{"formula": "OsTeS", "sg": "Pbca, no. 61", "xc": "r²SCAN+rVV10", "bulk modulus [GPa]": 164}